formula & case & functional & remark & local s spin magnetization inside the PAW sphere [electrons] & atomic p spin population (PAW sphere) [electrons] & n$_{d}$↑ − n$_{d}$↓ in the atom's PAW sphere [electrons] \\
\hline
low-density amorphous structure of InGaZnO$_{4}$ at 5.24 grams per cubic centimetre & Ga atom (neighbours O at 1.82, 1.85 and 1.87 Å; nearest metal Zn at 2.81 Å; 1.49 Å from the defect) with the most spin in its sphere at an O vacancy (charge +1; the missing O was bonded to 1 In, 1 Ga and 1 Zn; nearest metals Ga at 1.5 Å, Zn at 2.0 Å, In at 2.4 Å, Zn at 3.0 Å and In at 3.6 Å) & HSE06 on r2SCAN geometries & a learned potential made the glass; this form is never the stable one in HSE06 & 0.085 & 0.103 & 0.013 \\